C4H14N2O7S2Zn [P-1] by r²SCAN+rVV10 => average electron effective mass 3.30 m₀